First-principles data

Calculations on a two-dimensional (2D) nanosheet of Sb₂SeTe₂ with HSE06@PBE yield a computed direct band gap of 1.193 eV.